The Mn(Ga) defect in zincblende GaP (F-43m) was studied in HSE06, where its closest manganese–phosphorus distance, charge state 0 equals 2.39 Å, its Mn displacement from the ideal lattice site, charge state 0 equals 0.04 Å, its closest manganese–phosphorus distance, charge state -1 equals 2.40 Å and its Mn displacement from the ideal lattice site, charge state -1 equals 0.04 Å.